Calculated properties

At the GGA-PBEsol level, zinc at the coincidence-lattice interface between Mo(110) and the Si-terminated (111) face of cubic 3C-SiC (one solute atom per 0.84 nm², with SiC strained 2.3% and 0.2% to fit a 6:5 surface-cell match at 19.5° rotation) (remark: the same calculation in r2SCAN missed its lab check; an idealized interface, with no sites tried inside the SiC) shows a ΔW_sep per solute atom (Rice-Wang), solute on the Mo fracture surface, negative for embrittlement of -1.18 eV.
At the r²SCAN level, Al substituting for Co at the Σ5 (310)[001] symmetric tilt grain boundary in fluorite CoSi2 (A = 0.89 nm² per solute) (remark: not checked against measurements; the fracture surfaces are metastable; the host has moments that may be an artifact) shows a Rice-Wang ΔW_sep per solute, most favorable free-surface site on either side of the fracture (< 0 embrittling) of -0.63 eV.
According to RPBE, sulfur segregated at the W(001)∥TiN(001) coincidence interface (one solute atom per 0.80 nm², with TiN strained -0.2% and -0.2% to fit a 8:9 surface-cell match at 45° rotation) (remark: the same calculation in r2SCAN missed its lab check; an idealized interface, with no sites tried inside the TiN) has a Δ(2γ_int) per solute atom in the Rice-Wang model, solute on the TiN fracture surface (negative = embrittling) of 0.16 eV.
According to RPBE, sulfur at the coincidence-site-lattice interface between ruthenium (0001) and titanium (0001) (A = 1.01 nm² per solute, coincidence lattice of 16:13 surface meshes, azimuthal rotation 13.9°, Ti strained by 2.2% and 2.2%) (remark: the same calculation in r2SCAN missed its lab check; an idealized interface, with no sites tried inside the Ti; the conductor would break within itself first) has a ΔW_sep per solute atom (Rice-Wang), solute on the Ru fracture surface, negative for embrittlement of -1.92 eV.
According to r²SCAN, B at the fcc Au Σ5 (210)[001] symmetric tilt GB (A = 0.76 nm² per solute) (remark: only its sign was checked against measurements) has an effect of solute on work of separation, per solute atom, Rice-Wang (positive = cohesion-enhancing, negative = embrittling), without solute rearrangement to other surface sites of -0.13 eV and a W_sep(segregated) − W_sep(clean), as-cleaved solute position of -0.03 J m⁻².
At the GGA-PBEsol level, Zr at the Ru(0001)/TiN(111) coincidence interface with Ti-terminated TiN (one solute atom per 1.01 nm², with TiN strained 0.3% and 0.3% to fit a 16:13 surface-cell match at 13.9° rotation) (remark: the same calculation in r2SCAN missed its lab check; an idealized interface, with no sites tried inside the TiN; the conductor would break within itself first) shows a Δ(2γ_int) per solute atom in the Rice-Wang model, solute on the TiN fracture surface (negative = embrittling) of 1.49 eV.
At the GGA-PBEsol level, Fe at the Mo(110)/TiN(111) coincidence interface with Ti-terminated TiN (one solute atom per 0.98 nm², with TiN strained 0.2% and -2.7% to fit a 14:13 surface-cell match at 0.8° rotation) (remark: the same calculation in r2SCAN missed its lab check; an idealized interface, with no sites tried inside the TiN) shows a Δ(2γ_int) per solute atom in the Rice-Wang model, solute on the TiN fracture surface (negative = embrittling) of 0.67 eV.
According to r²SCAN, Mn at the (21-31) twin interface of hcp Ru (A = 0.93 nm² per solute) (remark: only its sign was checked against measurements; the host has moments that may be an artifact) has an effect of solute on work of separation, per solute atom, Rice-Wang (positive = cohesion-enhancing, negative = embrittling), without solute rearrangement to other surface sites of -0.79 eV and a W_sep(segregated) − W_sep(clean), as-cleaved solute position of -0.14 J m⁻².
At the r²SCAN level, W substituting on the Mo site at the (211) twin interface in C11b-type MoSi2 (A = 0.85 nm² per solute) (remark: not checked against measurements) shows a Rice-Wang ΔW_sep per solute, most favorable free-surface site on either side of the fracture (< 0 embrittling) of 0.01 eV, a W_sep(segregated) − W_sep(clean), solute at the lowest-energy site on either fracture surface of 0.00 J m⁻² and a surface segregation energy from a substitutional site in bulk MoSi2, solute at its most stable site on either fracture surface (negative if bound) of 0.01 eV.
At the RPBE level, bcc W Σ5 (310)[001] symmetrical tilt grain boundary with H impurity (A = 0.79 nm² per solute) (remark: only its sign in r2SCAN was checked against measurements) shows a Rice-Wang ΔW_sep per solute, most favorable free-surface site on either side of the fracture (< 0 embrittling) of -0.69 eV.
According to GGA-PBEsol, Nb substituting for Rh at the Σ5 (310)[001] symmetric tilt grain boundary in CsCl-type RhAl (one solute atom per 0.84 nm²) (remark: not checked against measurements) has a Rice-Wang ΔW_sep per solute, most favorable free-surface site on either side of the fracture (< 0 embrittling) of 0.53 eV.
According to RPBE, ruthenium at the Σ13 (320)[001] symmetric tilt boundary of face-centered cubic Cu (A = 0.69 nm² per solute) (remark: only its sign in r2SCAN was checked against measurements) has an effect of solute on work of separation, per solute atom, Rice-Wang (positive = cohesion-enhancing, negative = embrittling), without solute rearrangement to other surface sites of 0.92 eV.
According to r²SCAN, Li impurity at the Σ9 (114)[1-10] symmetric tilt grain boundary in body-centered cubic Mo (A = 0.84 nm² per solute) (remark: only its sign was checked against measurements) has an effect of solute on work of separation, per solute atom, Rice-Wang (positive = cohesion-enhancing, negative = embrittling), without solute rearrangement to other surface sites of -1.15 eV and a W_sep(segregated) − W_sep(clean), as-cleaved solute position of -0.22 J m⁻².
At the r²SCAN level, Mg at the Ru(0001)/β-Si3N4(0001) coincidence interface (one solute atom per 1.58 nm², with Si3N4 strained 2.6% and 2.6% to fit a 25:3 surface-cell match at 30° rotation) (remark: this method missed its lab check; an idealized interface, with no sites tried inside the Si3N4; the fracture surfaces are metastable; includes a transfer of charge that parted faces wouldn't have) shows a Δ(2γ_int) per solute atom in the Rice-Wang model, solute on the Si3N4 fracture surface (negative = embrittling) of -0.56 eV and a change in interfacial work of separation ΔW_sep per area, solute on the Si3N4 side after fracture of -0.06 J m⁻².
At the r²SCAN level, Cu on the W site at the tetragonal WSi2(110)/Si-terminated 3C-SiC(111) coincidence interface (one solute atom per 0.71 nm², with SiC strained -1.7% and -2.5% to fit a 4:9 surface-cell match at 0.2° rotation) (remark: this method missed its lab check; an idealized interface, with no sites tried inside the SiC) shows a Δ(2γ_int) per solute atom in the Rice-Wang model, solute on the WSi2 fracture surface (negative = embrittling) of -1.20 eV and a change in interfacial work of separation ΔW_sep per area, solute on the WSi2 side after fracture of -0.27 J m⁻².
According to r²SCAN, Mo substituting for Co at the coincidence interface of Si-terminated CoSi2(111) with β-Si3N4(0001) (one solute atom per 0.49 nm², matched at 4:1 surface cells, rotated by 0°, Si3N4 strained by -1.2% and -1.2%) (remark: this method missed its lab check; an idealized interface, with no sites tried inside the Si3N4; depends on the coverage, as the cell is narrow; the fracture surfaces are metastable) has a Δ(2γ_int) per solute atom in the Rice-Wang model, solute on the CoSi2 fracture surface (negative = embrittling) of 0.47 eV and a change in interfacial work of separation ΔW_sep per area, solute on the CoSi2 side after fracture of 0.15 J m⁻².